Simulation summary

| formula | space group | case | method | remark | result |
|---|---|---|---|---|---|
| Ti solute at the fcc Cu Σ5 (001) twist boundary | - | substitutional at Cu site, 3.13 solute atoms/nm² | LDA + Landauer transport | the same calculation in r2SCAN missed its lab check on pure metals' clean boundaries; what a magnetic solute adds depends strongly on the functional; the functionals differ on the solute's moment; may not be converged; its magnetic state is unsure | RA of the spin-up channel alone 1.44 fΩ m²; specific resistance of the spin-down channel 1.44 fΩ m² |
| Mo substituting for Al at the Σ11 (113)[1-10] symmetric tilt grain boundary in L12 Al3Sc | - | 0.9 solute atoms per nm² | r2SCAN | - | nearest-neighbour Mo–Al spacing (minimum) 2.81 Å; nearest-neighbour Mo–Sc spacing (minimum) 2.89 Å; Bader-analysis charge state of the molybdenum solute (negative = electrons gained) -1.21 e; dilation normal to the GB plane relative to the clean GB 0.01 Å |
| As on Al's site near the interface of Al2O3 on cation-terminated In0.5Ga0.5As(001) | - | 2.1 Å into the amorphous Al2O3 from interface 1, the upper cation-terminated (001) face of In0.5Ga0.5As against Al2O3, at a site bonded to 6 O | TASK | one site in one model; shallow levels aren't counted; includes a wider rearrangement of the stack | stable charge from the valence band maximum to the conduction band minimum of In0.5Ga0.5As 0.00 e |
| Br-passivated 2×1 Si(100) surface with each dimer atom capped by a single Br | - | one impact of a neutral 50 eV Ar atom, θ = 0°, impact point 0.1 Å from the uppermost Si atom, impact parameter 0.77 Å to an Br at +2.1 Å and 0.10 Å to an Si at 0 Å relative to the top, Ts = 0 K | r2SCAN | not checked against measurements; not converged with the k-mesh; one trajectory, not a mean | permanent energy change of the relaxed substrate and any sputtered or scattered species at rest, referenced to the unbombarded substrate and free projectile 13.50 eV |
| wurtzite AlN | P63mc | Pd on Al's site, net spin 2 μB at charge -1 and 1 μB at charge -2 | HISS | such barriers missed their lab check, and real ones can be far lower | classical e⁻ capture barrier (CCD curve crossing, q_initial = -1) 1.59 eV; activation barrier for capture of an electron at charge -1, Marcus model 1.41 eV |
| reaction Ru(CH2CHCH2)2(cod)* + O* → Ru(cyclo[CCH2CH2CHCHCH2CH2CH])(CH2CHCH2)2* + OH* on Ru(0001) precovered with 7.5 O per nm² | - | 1.59 nm² cell, cod: 1,5-cyclooctadiene | harmonic transition-state theory on r2SCAN+rVV10//rev-vdW-DF2 | the same calculation in rev-vdW-DF2 missed its lab check on clean surfaces' barriers; the barrier may be too high, as the path starts above the reactants' lowest state; may be too fast, as any rise to the separated fragments isn't counted | log10 of the forward rate constant in s⁻¹ at 200 °C, per site at unit coverages -6.0; log10 of the forward rate constant in s⁻¹ at 300 °C, per site at unit coverages -2.8; log10 of the forward rate constant in s⁻¹ at 400 °C, per site at unit coverages -0.6 |
| oxygen interstitial (O_i) in the vicinity of the Si(001)–SiO2 interface (structural model 3) | - | d = 0.1 Å into Si from interface 1, 2-fold Si coordination for q = 0, 2-fold for q = -2 | HSE06 | one site in one model; one charge is only metastable; its rebonding leaves an atom further out short of a bond; this method missed its lab check | E(0/-1) − EV, with EV of Si 3.84 eV; (0/-1) charge transition level below the CBM of Si -2.71 eV; (0/-1) charge transition level above the VBM of amorphous SiO2 7.27 eV; trap depth below the conduction band of amorphous SiO2, 0/-1 transition 0.21 eV; E(0/-2) − EV, with EV of Si 2.46 eV; (0/-2) charge transition level below the CBM of Si -1.33 eV |
| amorphous In-Zn-O with In:Zn = 1:1 | - | O atom (bonded to 2 In and 2 Zn; 3.47 Å from the defect) at interstitial H (charge +1; as a hydroxyl; nearest metals Zn at 2.5 Å, Zn at 2.5 Å, Zn at 2.5 Å, In at 2.7 Å and In at 2.8 Å) | LAK on r2SCAN geometries | such values missed their lab check; a learned potential made the glass; includes a lasting rearrangement of the glass | ¹⁷O C_Q 1.64 MHz |
| the aqueous conversion of [Zn(C2H2N3)(C2H3N3)(H2O)4]⁺ (octahedral, singlet, ligand bound by 2 ring N, protonated at ring N) to [Zn(C2H2N3)(C2H3N3)(H2O)3]⁺ (trigonal bipyramidal, singlet, ligand bound by 2 ring N, protonated at ring N) | - | balanced by liquid water; ligand, in any protonation state: 1,2,4-triazole | PBE0-D3(BJ)/SMD//B3LYP-D4 with no outer waters | not checked against measurements | standard Gibbs energy change (ΔG°, 25 °C) -7.6 kJ mol⁻¹ |
| amorphous In-Zn-O with In:Zn = 5:1 | - | 12 O atoms (those within 4 Å of the defect) at an O vacancy holding one H (charge +1; as H on metal; the missing O was bonded to 4 In; nearest metals In at 2.0 Å, In at 2.4 Å, In at 2.5 Å, In at 2.7 Å and Zn at 3.1 Å) | r2SCAN | not checked against measurements; a learned potential made the glass; without the cell's charged background, about 0.2 eV higher per unit of positive charge | average initial-state O 1s core-level binding energy shift relative to the same atoms in the defect-free structure 0.14 eV |
| fluorinated anatase TiO2(101), with 5.2 terminal F and 5.2 bridging F per nm² | - | O atom (bonded to H and C; donating an H bond to F) of intact adsorbed HCOOH, coverage 0.86 per nm² | HSE06 ΔSCF on r2SCAN+rVV10 geometries | not checked against measurements | O 1s binding energy shift relative to O bonded to H and C in gas-phase HCOOH 0.27 eV |
| a single Al adatom on Mo(100) | - | - | transition-state theory on RPBE with PBEsol's prefactor | the same calculation in r2SCAN+rVV10 missed its lab check on barriers | single-path hopping rate in the most favourable direction at 250 °C 10 s⁻¹ |
| cubic carbon | Fd-3m, No. 227 | N_C–N_C complex, charge +1, spin 1/2, about D3d symmetry, nucleus: N with 3 C at 1.48 Å, part of the defect and with the most spin, mean of 2 alike | r2SCAN on HSE06 geometries | in a test radical the isotropic part was over 25% off the all-electron value | ¹⁴N Fermi contact hyperfine constant 102 MHz; ¹⁴N anisotropic hyperfine constant b (A∥ = a + 2b) 25.9 MHz |
| wurtzite GaN | P63mc | Al on Ga's site next to Be on Ga's site, charge 0, spin 1/2, about Cs symmetry, nucleus: Ga with 4 N at 1.94 to 1.95 Å, 4.36 Å from the atom with the most spin, mean of 2 alike | HSE06 | the isotropic part lacks core polarization | Fermi contact term for ⁶⁹Ga -5.56 MHz; dipolar hyperfine coupling T(⁶⁹Ga) (A∥ = A_iso + 2T) 0.75 MHz |
| a shorted capacitor of polar (Pca21) Hf0.5Zr0.5O2 (001) between O-ended RuO2(100) electrodes | - | 8 cation planes thick, ordered alloy, rutile RuO2 strained to fit the film, abrupt single-domain model, polarization counted from cubic fluorite, with 1 O removed for each outermost cation at its top interface, polarized toward the top interface | RPBE on r2SCAN+rVV10 geometries | the same calculation in HSE06 missed its lab check; an electrode reconstructed | electron injection barrier at the electrode from which the polarization points away 3.18 eV; φBn at the interface where P points from the film into the electrode 2.15 eV; hole Schottky barrier height with polarization pointing away from the interface 0.99 eV; hole Schottky barrier height with polarization pointing toward the interface 2.02 eV |
| reaction Rh(EtCp)(cod)* → Rh(cyclo[C(CHCH3)CHCHCHCH])(cod)* + H* on Rh(211) precovered with 1.1 (EtCp) per nm² | - | 1.78 nm² cell, cod: 1,5-cyclooctadiene | optB88-vdW//rev-vdW-DF2 | the same calculation in rev-vdW-DF2 missed its lab check on clean surfaces' barriers; an adsorbate's ring lies on the surface, and has nearly left its metal | reaction barrier measured from the adsorbed reactant 0.93 eV |
| amorphous indium gallium zinc oxide with an atomic ratio of In:Ga:Zn = 2:1:3 | - | O atom (bonded to 1 Ga and 3 Zn; 2.77 Å from the defect) at interstitial H (charge -1; as H on metal; nearest metals In at 1.8 Å, Ga at 1.9 Å, Zn at 2.5 Å, Zn at 3.2 Å and In at 3.3 Å) | r2SCAN | not checked against measurements; a learned potential made the glass; usually not the lowest form at this charge; includes a lasting rearrangement of the glass; without the cell's charged background, about 0.2 eV higher per unit of positive charge; with the core hole its sign may differ | initial-state O 1s core-level binding energy shift relative to the O average in the defect-free film -0.21 eV; initial-state O 1s core-level binding energy shift relative to the same atom in the defect-free structure -0.08 eV |
| HZO | Pc, No. 7 | Si_Hf–Va_O complex, O site, CN = 2 Hf + 1 Zr, ⟨d⟩ = 2.11 Å, M = 0 μB (q = +2) and 1 μB (q = +1) | HISS | one charge is never the lowest (negative U) | mass-weighted displacement ΔQ between charge states +2 and +1 3.75 amu^½ Å; maximum ionic displacement between the +2 and +1 charge states 0.30 Å |
| rutile germanium dioxide | P42/mnm, No. 136 | Al_Ge–N_O complex, charge +4, C1 symmetry, local vibrational mode: the 2nd highest of 4 found about its light atoms, an asymmetric O-N-O stretch | HSE06 at r2SCAN's lattice | its lab check passed, but had no case like this; the defect has a further local mode, which wasn't calculated; further local modes may be missing | harmonic frequency 1296 1/cm |
| single Mg adatom at a triangular-microfacet step edge (B step) on the (0001) face of Hf | - | - | RPBE | the same calculation in r2SCAN+rVV10 missed its lab check on barriers; the program warned about an electronic state | ledge diffusion barrier, hopping at the foot of the step 0.284 eV; step-descent barrier by hopping, from the upper step edge 0.708 eV; step-edge (Ehrlich–Schwoebel) barrier for interlayer hopping, descent saddle minus terrace saddle 0.614 eV |
| HN(CH3)2 adsorbed on Al-terminated γ-TiAl(110) precovered with 17.5 Al per nm² | - | cell cross-section 1.37 nm^2 | RPBE//rev-vdW-DF2 | the same calculation in rev-vdW-DF2 missed its lab check on clean surfaces | chemisorption or physisorption energy (negative if bound) -0.46 eV; change in adsorption energy relative to the clean surface (positive = weaker binding) 0.10 eV |
| the reaction SiH3SiH2* → SiH3* + SiH2* on Si-terminated HfSi(210) (axes b < c < a) | - | - | harmonic transition-state theory on r2SCAN+rVV10//rev-vdW-DF2 | the same calculation in rev-vdW-DF2 missed its lab check on barriers | log10 of the site-normalized backward rate constant in s⁻¹ at unit coverages, 300 °C 7.1 |
| α-cristobalite SiO2(101) with 4.9 single silanols per nm² | - | band of the bend of OH bonded to Hf and Si (one mode per cell) at the reacting site after the step O-HfCl3* + O → O-HfOCl2* + Cl (earlier: HfCl4 binds at O-H and loses Cl as HCl), 1.6 nm² cell | rev-vdW-DF2 | such values missed their lab check in r2SCAN+rVV10; the product may have lower forms | harmonic vibrational frequency 1026 1/cm |
| gas-phase dissociation TaEtCl3 → TaCl3 + C2H5 | - | - | CCSD(T)//ωB97X-D3(BJ) | not checked against measurements; a ground state's spin is unsure | ΔE_diss(0 K) 2.65 eV |